Simulation summary

PBEsol on r2SCAN+rVV10 geometries predicts that (Al, P) co-doped anatase TiO2 (1 Al_Ti + 1 P_Ti in 16 f.u.) (stress-free P1 structure, lowest-energy arrangement identified, parent anatase axes, a ≤ b) (remark: not checked against measurements) has a mean Born effective charge of P along a of 3.51 e, a mean Born effective charge of P along b of 5.09 e, a mean Born effective charge of P along c of 4.71 e, a mean Born effective charge of O along a of -3.09 e, a mean Born effective charge of O along b of -2.88 e and a mean Born effective charge of O along c of -2.59 e.